Calculated properties

GGA-PBEsol predicts that Ni4PdCo (P3m1) has a unit-cell parameter a of 2.527 angstrom, a lattice constant c of 12.20 angstrom, a D_calc of 9.853 g/cm³, a mean nearest-neighbor separation of 2.448 angstrom and a smallest interatomic separation of 2.425 angstrom.

GGA-PBEsol gives a (001) film of Bi2GaIn6 (~8 Å thick, indexed on the ordered crystal's axes) a unit-cell parameter a of 5.440 angstrom, a cell parameter along the b axis of 11.06 angstrom, a mean nearest-neighbor separation of 3.093 angstrom and a distance between the outermost atomic planes of 5.257 angstrom.

r²SCAN predicts that Nb_Ta in CoIrTa (P6_3/mmc) (x_Nb = 16.7%) has a unit-cell parameter a of 4.232 angstrom, a lattice constant c of 5.333 angstrom, an average distance from the dopant site to its 11 nearest neighbors of 2.669 angstrom and a relative change in volume per atom of 0.035 %.

GGA-PBEsol predicts that Ba_Sr (9-fold site) in Zn2MgSr5 (Fmmm) (1 out of 20) has a unit-cell parameter a of 12.17 angstrom, a cell parameter along the b axis of 12.28 angstrom, a lattice constant c of 15.79 angstrom, an average distance from the dopant site to its 9 nearest neighbors of 3.740 angstrom and a relative change in volume per atom of 0.647 %.